{"compound": "gas-phase ligand transfer Nb(N(CH3)2)5 + BH3 -> NbH(N(CH3)2)4 + BH2N(CH3)2", "method": "PBE0-D3(BJ)//ωB97X-D3(BJ)", "remark": "not checked against measurements", "enthalpy change at 298 K from the separated reactants to the singlet activated complex of step 2 of 2 [kJ/mol]": -127.8}
{"compound": "rutile SnO2", "system": "complex of a N dopant on an O site and a N dopant on an O site, charge +1, spin 1/2, about C1 symmetry, nucleus: Sn with 5 O at 2.05 to 2.07 Å and 1 N at 2.23 Å, 3.24 Å from the atom with the most spin", "method": "DD-PBE0 on HSE06 geometries", "remark": "this charge is never the stable one; the isotropic part lacks core polarization", "¹¹⁹Sn isotropic hyperfine parameter [MHz]": -679, "anisotropic ¹¹⁹Sn hyperfine coupling constant b (A∥ = a + 2b) [MHz]": -38.8}
{"compound": "rock-salt MgO", "system": "complex of a Ga dopant on a Mg site and H at an interstitial site, charge state 0", "method": "r2SCAN", "Mg Bader charge (mean of 2 atoms, 4.0 Å from defect centre) [e]": 1.66}
{"compound": "cubic AlMo3", "space_group": "Pm-3n", "system": "Mg dopant on an Al site", "method": "PBEsol on r2SCAN geometries", "remark": "not checked against measurements", "Mg impurity formation energy, referenced to bulk Mg and bulk Al [eV]": 1.87}
{"compound": "uncovered (110) face of tantalum", "system": "B atom (in BH2; bonded to 2 H, and to 4 Ta of the surface) of the adsorbed product of the step BH3 → BH2* + H*, 0.81 nm⁻² coverage", "method": "r2SCAN ΔSCF on r2SCAN+rVV10 geometries", "remark": "its lab check passed, but had no case like this; the product may have lower forms", "E_B(B 1s) (E_F = 0, calibrated to one experimental line) [eV]": 187.62}
{"compound": "B_Si–H complex near the Si(001)/Si4O5N2 interface", "system": "1.1 Å from interface 1 on the Si side", "method": "r2SCAN", "remark": "one site in one model; not checked against measurements", "binding energy E_b referenced to an isolated H atom, positive for a bound state, with the defect charge unchanged at 0 [eV]": 3.48, "dissociation energy to release a free H atom with the Fermi level at the VBM of Si (positive if bound) [eV]": 2.96, "binding energy referenced to a single H atom in vacuum (Fermi level midway between the Si VBM and CBM, positive for exothermic binding) [eV]": 3.33, "hydrogen binding energy referenced to the free atom for a Fermi level at the silicon conduction band edge (positive when bound) [eV]": 2.95}
{"compound": "monoclinic Ga2O3", "system": "complex of a Mg dopant on a Ga site and the Ga self-interstitial, charge +1, spin 1/2, on the Ga site with 6 O at a mean 2.00 Å, about C1 symmetry, nucleus: O with 4 Ga at 1.91 to 2.19 Å, 2.92 Å from the atom with the most spin", "method": "PBEsol on HSE06 geometries", "remark": "this charge is never the stable one", "¹⁷O isotropic hyperfine coupling constant [MHz]": -75.4, "anisotropic part b of the ¹⁷O hyperfine interaction (A∥ = a_iso + 2b) [MHz]": -7.91, "¹⁷O C_Q [MHz]": -2.55, "net unpaired spin inside the atomic Voronoi polyhedron [electrons]": 0.061}
{"compound": "interstitial oxygen near the 4H-SiC(11-20)/SiO2 interface", "system": "d = 0.0 Å from interface 1 into a-SiO2, bonding: 3 Si (q = +2), 2 Si (q = -2)", "method": "HISS", "remark": "one site in one model; includes a wider rearrangement of the stack; the defect moves or rebonds away from this site; its depth differs with its charge; the same calculation in HSE06 missed its lab check", "+2/0 CTL referenced to the 4H-SiC VBM [eV]": 1.22}